Calculated properties

We ran r²SCAN on a (01-11) slab of trigonal Sr10(PO4)6S in P-3, #147 (O termination above Sr and O) and found that its surface energy is 0.80 J/m2.